First-principles data

1. Tl (Im-3m, cubic): DFT-LDA computed VBM–CBM gap 0.00 eV [observed: Tl (hexagonal): band gap 0 eV (metallic, no gap)]
2. SrF2 (Fm-3m, cubic), on the lattice of HgF2: HSE06@PBE computed VBM–CBM gap 9.80 eV